Calculated properties

Crystal	Case	Functional	Remark	Quadrupole coupling C_Q of ¹¹⁵In [MHz]
low-density amorphous InGaZnO4 (5.53 g/cm³)	In atom (bonded to 6 O at 2.10 to 2.34 Å), pristine, quenched model 2	r2SCAN with semicore states	such values missed their lab check, which had only other elements; a learned potential made the glass	-206